## orthorhombic WSi3C4 (Amm2)
r2SCAN results
softest optical mode frequency at q = 0 (negative if unstable): 144.0 cm^-1

## A15 AuTa3 (Pm-3n), (001)-plane biaxial strain: +1%, cell clamped out of plane
r2SCAN results
softest optical mode frequency at q = 0 (negative if unstable): 71.84 cm^-1

## chalcopyrite ZnSnAs2 (I-42d), -0.5% biaxial strain in the (001) plane
r2SCAN results
softest optical mode frequency at q = 0 (negative if unstable): 65.47 cm^-1

## hexagonal GaSc3O (P63/mmc)
PBEsol results
softest optical mode frequency at q = 0 (negative if unstable): 79.74 cm^-1

## rhombohedral Se (R-3), under 8 GPa pressure
vdW-DF3-opt2 results
softest optical mode frequency at q = 0 (negative if unstable): 102.8 cm^-1

## NiB4 (R-3m), -1% biaxial strain in the (0001) plane
r2SCAN results
softest optical mode frequency at q = 0 (negative if unstable): 290.5 cm^-1

## tetragonal Pd3W (I4/mmm), under 5 GPa pressure
PET-OMat-S (machine-learned potential) results
softest optical mode frequency at q = 0 (negative if unstable): 120.9 cm^-1

## hexagonal Rh5Ta (P-62m)
PBEsol results
softest optical mode frequency at q = 0 (negative if unstable): 134.0 cm^-1
phonon-limited basal-plane resistivity at 300 K: 32.21 uOhm cm
phonon-limited resistivity along the c axis at 300 K: 24.23 uOhm cm
λe-ph: 0.578
mean free path of electrons at 300 K: 3.481 nm

## tetragonal ZnPt2Sc (I4/mmm)
HISS results
softest optical mode frequency at q = 0 (negative if unstable): 104.4 cm^-1

## tetragonal BiSeO (I4/mmm)
PBEsol results
softest optical mode frequency at q = 0 (negative if unstable): 52.33 cm^-1

## VPt3 (Pm-3m), +2% uniaxial strain along [111]
PBEsol results
softest optical mode frequency at q = 0 (negative if unstable): 105.7 cm^-1

## MnFe2Al (Fm-3m), on the lattice of MnFe2Ga
r2SCAN results
softest optical mode frequency at q = 0 (negative if unstable): 157.9 cm^-1